GGA-PBEsol predicts that a random distribution of Al on the Si sublattice of CoSi₂ in Fm3̄m (concentration 4% on the silicon sublattice, 2.9 per 100 sites overall) has a ρ of 5.06 g cm⁻³ and a volume change relative to the perfect crystal with the same number of lattice sites (uncertainty at least 0.5 percentage points) of 0.6 %.
GGA-PBEsol gives randomly placed F atoms on Si sites in NiSi in Pnma (3.1 per 100 lattice sites, or 6% of the Si sites) (remark: a cell changed shape, which a film might not allow) a ρ of 6.04 g cm⁻³ and a volume change relative to the perfect crystal with the same number of lattice sites (uncertainty at least 0.5 percentage points) of 0.1 %.